r2SCAN+rVV10, against HSE06's band edges gives H at an interstitial site (H_{i}) in F1 Sb1 Se2 Sr1 (space group P4/nmm, no. 129) a H⁺ interstitial formation energy at the valence band edge of 0.01 eV.

r²SCAN predicts that the Ge1 S4 Th5 (105) surface (space group Immm, no. 71) has a surface energy γ of 0.88 J m-2.

r²SCAN gives Mn1 N1 (space group P6_3/mmc, no. 194) a shear modulus of 67 GPa and a Young's modulus of elasticity of 179 GPa.

r²SCAN gives a neutral Ga vacancy in Sc3Ir4Ga8 (space group Fm-3m) a change in net magnetic moment per vacancy of 0.00 μB.

r2SCANh predicts that BaSnO2 (space group P21/c) has a theoretical lowest direct bandgap of 2.31 eV, a theoretical band-gap energy (incl. SOC) of 2.30 eV, a crystal density of 6.07 g/cm^3 and an energy relative to the most stable decomposition products of 99 meV per atom.

the study of doping limits (r2SCAN+rVV10, against HSE06's band edges) gives CuPt-ordered GaAlAs2 an n-type doping limit (E_CBM − EF) of -0.26 eV and a p-type Fermi-level pinning energy above the valence-band maximum of -0.52 eV.

r2SCAN+rVV10, against HSE06's band edges gives Zr on Bi's site in BiCoC3O3 (space group I41/amd) a depth of the donor charge transition level from the CBM of 0.93 eV, an acceptor level above the VBM of 1.84 eV, a deepest defect level measured from the nearest band edge of 0.93 eV, a defect luminescence band maximum of 1.42 eV and a defect capture barrier Eb (classical) of 1.20 eV.

r2SCAN+rVV10 gives the Nb5 S20 V3 (10-1) surface (space group Cm, no. 8) a surface energy γ of 0.34 J m-2.

r²SCAN gives the (130) surface of Sc3Sn7 (space group Cmmm) a surface energy γ of 0.68 J m-2.

band alignment in G0W0 (on r2SCAN's bands) predicts that the Bi2 Cs2 Pd1 (010) surface (space group Cmcm, no. 63) (remark: about 0.3 eV more on a face of like energy) has a quasiparticle ionisation energy (IE) from G_0W_0 of 3.09 eV, an electron affinity from one-shot GW of 1.85 eV, a G0W0 driving force for oxygen evolution at pH 7 of -2.16 eV and a lower of the G0W0 driving forces for HER and OER on the most stable facet at pH 7 of -2.16 eV.

r²SCAN gives the C1 Ta1 V2 (010) surface (space group Cmcm, no. 63) a surface energy γ of 2.82 J m-2.

r2SCAN+rVV10 predicts that laitakarite (Bi4Se3) (space group R-3m) has a formation enthalpy of -0.31 eV atom⁻¹.